DFT results

At the r2SCAN+rVV10 level, P63/mmc LiO(0001) on C2/c Ta2O5(100) shows a work of separation of 0.58 J/m², a shortest distance across of 1.91 Å and an interface dipole of -0.97 eV. At the r2SCAN+rVV10 level, a vertical ZrS3/Cu2WS4 heterostructure of monolayers shows a binding energy of 13.25 meV/Å², a spacing of 3.304 Å and an interface dipole of -0.034 eV.